{"compound": "hexagonal magnesium boronitride", "system": "Ge replacing B (GeB), substituted fraction x = 1/8", "method": "DFT-LDA", "remark": "doubtful: the moment doesn't fit the electron count, so bands are partly filled on this k-mesh", "net spin magnetisation per cell [Bohr magnetons]": 0.876, "maximum site-projected spin moment [Bohr magnetons]": 0.193}
{"compound": "tetragonal Fe4Pt4Ni(100) surface", "space_group": "I4/mmm, #139", "system": "film 8.1 angstroms in thickness", "method": "DFT (PBEsol)", "net magnetic moment μ [Bohr magnetons per atom]": 1.56}
{"compound": "Sc3Si5", "space_group": "P31m", "method": "HSE06 hybrid DFT", "average DOS within approximately ±0.4 eV of the Fermi level [states/eV per atom]": 0.303}
{"compound": "monoclinic ScGa2AlO6(001) surface", "space_group": "C2/c, #15", "system": "film 10.3 angstroms in thickness", "method": "HISS", "calculated min. direct gap [eV]": 5.321}
{"compound": "Ti2GeO6", "space_group": "C2/c", "system": "Al substituting for Ge, 1 in 4", "method": "HSE06 hybrid DFT", "remark": "doubtful: it includes the strain energy of another functional's geometry", "substitutional energy [eV]": -0.24}
{"compound": "orthorhombic Ti2NbMo3(010) surface", "space_group": "Amm2, #38", "system": "film 6.5 angstroms in thickness", "method": "HSE06 hybrid DFT", "electron work function [eV]": 4.50}
{"compound": "monoclinic Ti5NbC3", "space_group": "C2/m, #12", "system": "Hf replacing Ti (HfTi) (site 2 of 4), substituted fraction x = 1/20", "method": "r2SCAN meta-GGA", "average DOS within approximately ±0.4 eV of the Fermi level [states/eV per atom]": 0.560}
{"compound": "ferroelectric alpha-dipotassium tetrabromozincate", "system": "neutral Br-site vacancy (VBr) (site 4 of 4), 28-atom simulation cell", "method": "DFT (PBEsol)", "calculated largest gap near E_F [eV]": 2.238, "calculated energy gap between occupied and unoccupied states [eV]": 0.604}
{"compound": "tetragonal Hf2Ru", "space_group": "P4/mmm, #123", "method": "r2SCAN+SOC", "average DOS within approximately ±0.2 eV of the Fermi level [states/eV per atom]": 0.668}
{"compound": "Zr2TiIr2In3", "space_group": "Amm2", "system": "(010) surface, 19.3 Å film", "method": "HISS", "calculated E_gap [eV]": 0.00}
{"compound": "rhombohedral GaAlS3", "space_group": "R32, #155", "system": "neutral Al-site vacancy (VAl), vs. pure elements, 70 atoms/cell", "method": "HSE06 hybrid DFT", "remark": "doubtful: it includes the strain energy of another functional's geometry", "formation energy E_f [eV]": 7.28}
{"compound": "tetragonal RuPtNi2Al2(110) surface", "space_group": "P4mm, #99", "system": "film 7.9 angstroms in thickness", "method": "r2SCAN+rVV10", "electron work function [eV]": 4.97}
{"compound": "orthorhombic PdGa3(100) surface", "space_group": "Cmcm, #63", "system": "film 8.5 angstroms in thickness", "method": "DFT (PBEsol)", "calculated E_gap [eV]": 0.00}
{"compound": "trigonal IrCoCu2Al6", "space_group": "P3m1, #156", "method": "HSE06 hybrid DFT", "bulk modulus B [GPa]": 135}
{"compound": "monoclinic Si2CGe(010) surface", "space_group": "C2/m, #12", "system": "film 5.3 angstroms in thickness", "method": "r2SCAN meta-GGA", "electron work function [eV]": 4.64}
{"compound": "Cd5ZnSe6", "space_group": "P3m1", "system": "neutral Se vacancy (site 1 of 6), 36-atom cell", "method": "HSE06 hybrid DFT", "calculated largest gap near E_F [eV]": 1.777, "calculated energy gap between occupied and unoccupied states [eV]": 1.777}
{"compound": "chalcopyrite InGaAs2", "method": "r2SCAN meta-GGA", "heat of formation [eV/atom]": -0.42}
{"compound": "rhombohedral Zn3Al2O6", "space_group": "R3m, #160", "system": "neutral interstitial Al (Al(i)), vs. pure elements, 44 atoms/cell", "method": "r2SCAN meta-GGA", "formation energy E_f [eV]": 4.25}
{"compound": "M'-yttrium orthotantalate", "space_group": "P2/c, #13", "system": "Ir replacing Y (IrY), substituted fraction x = 1/4", "method": "HSE06 hybrid DFT", "substitutional energy [eV]": 9.41}
{"compound": "trigonal Mg3Ru3Ga2B", "space_group": "P31m, #157", "system": "Si replacing Ga (SiGa), substituted fraction x = 1/6", "method": "DFT (PBEsol)", "average DOS within approximately ±0.4 eV of the Fermi level [states/eV per atom]": 0.464}
{"compound": "rhombohedral Pb2Sn2SeTe3", "space_group": "R3m, #160", "method": "optB88-vdW", "remark": "doubtful: it includes the strain energy of another functional's geometry", "heat of formation [eV/atom]": -0.41}
{"compound": "tetragonal PH4I", "space_group": "P4/nmm, #129", "system": "Si replacing P (SiP), substituted fraction x = 1/8", "method": "rVV10", "remark": "doubtful: the moment doesn't fit the electron count, so bands are partly filled on this k-mesh", "calculated largest gap near E_F [eV]": 3.633, "calculated energy gap between occupied and unoccupied states [eV]": 0.000}
{"compound": "NbCo", "space_group": "Pnma", "system": "(001) surface, 7.5 Å film", "method": "HSE06 hybrid DFT", "electron work function [eV]": 4.07}
{"compound": "trigonal HfTi3Bi2P2(11-20) surface", "space_group": "P3m1, #156", "system": "film 5.5 angstroms in thickness", "method": "r2SCAN meta-GGA", "surface energy [J/m²]": 1.41}
{"compound": "cubic Li2NiIn", "space_group": "F-43m, #216", "system": "Co replacing Ni (CoNi), Co doping level: 25%", "method": "r2SCAN meta-GGA", "remark": "doubtful", "ΔV_atom/V_atom [%]": 1.340}
{"compound": "monoclinic Mg3ZnO4(010) surface", "space_group": "Cm, #8", "system": "film 8.2 angstroms in thickness", "method": "HISS", "conduction band minimum below the vacuum level [eV]": 2.15}
{"compound": "Nb4Te7S", "space_group": "P3m1", "method": "r2SCAN+D3(BJ)", "volume per atom [Å^3/atom]": 25.4}
{"compound": "rhombohedral In6GaN2As5", "space_group": "R3m, #160", "system": "neutral interstitial Ga (Ga(i)), vs. pure elements, 42 atoms/cell", "method": "MACE-MPA-0 (machine-learned potential)", "formation energy E_f [eV]": -0.45}
{"compound": "rhombohedral Co3Zn2Ge2(0001) surface", "space_group": "R-3m, #166", "system": "film 19.3 angstroms in thickness", "method": "DFT (PBEsol)", "calculated E_gap [eV]": 0.00}
{"compound": "monoclinic VSi2O6", "space_group": "C2/c, #15", "method": "r2SCAN+rVV10", "maximum site-projected spin moment [Bohr magnetons]": 0.840}
{"compound": "tetragonal ScZr8", "space_group": "I4/mmm, #139", "method": "HSE06 hybrid DFT", "remark": "doubtful: it includes the strain energy of another functional's geometry", "heat of formation [eV/atom]": 0.08}
{"compound": "rhombohedral Ti2Ta2Ru3Cu", "space_group": "R3m, #160", "system": "neutral Ti-site vacancy (VTi) (next to 3 Cu and 5 Ru), vs. pure elements, 32 atoms/cell", "method": "DFT (PBEsol)", "remark": "doubtful", "formation energy E_f [eV]": 2.11}